Simulation summary

crystal  case  functional  ⁶⁹Ga quadrupole coupling constant [MHz]  nuclear quadrupole coupling asymmetry η  ∫(ρ↑ − ρ↓) dV over the atom's Voronoi cell [electrons]  spin-up minus spin-down s occupation in the atom's PAW sphere [electrons]  integrated p spin density inside the atomic PAW sphere [electrons]  d-orbital spin population in the atom's PAW sphere [electrons]
wurtzite gallium(III) nitride  indium–vacancy defect pair (InGa–VGa), charge 0, spin 3/2, about Cs symmetry, nucleus: Ga with 4 N at 1.92 to 1.95 Å, 3.88 Å from the atom with the most spin, mean of 2 alike  HSE06  9.73  0.27  -0.005  -0.006  -0.010  0.009